Calculated properties

Q: What does rev-vdW-DF2 give for SiH2N(C(CH3)(NCH3))(CH3) adsorbed on Sc/Si-terminated ScSi(010) (axes c < a < b) (remark: the program warned about an electronic state)?
A: The N-Si bond length within the adsorbate is 2.00 Å and the longest Si-H bond length within the adsorbate is 1.58 Å.

Q: What does rev-vdW-DF2 give for SiH3N(C(CH3)(NCH3))(CH3) adsorbed on Ru/Si-terminated CsCl-type RuSi(110) (remark: some starts fell apart, so it may be short-lived)?
A: The N-Si bond length within the adsorbate is 1.85 Å and the longest Si-H bond length within the adsorbate is 1.85 Å.

Q: What does rev-vdW-DF2 give for adsorbed SiH3N(C(CH3)(NCH3))(CH3) on the (10-15) surface of ruthenium?
A: The N-Si bond length within the adsorbate is 1.87 Å and the longest Si-H bond length within the adsorbate is 1.83 Å.